Calculated properties

DFT-r2SCAN gives a Ti3O(601) slab (Pmma) an E_vac − EF of 4.28 eV.

DFT-r2SCAN predicts that a Zr6AcLa7N14(3-1-24) slab (R-3) has an E_vac − EF of 1.71 eV.